DFT results

* Bi1 Br6 Li1 Rb2 [Fm3̄m, No. 225]: r2SCAN+rVV10 E_form -1.5 eV/atom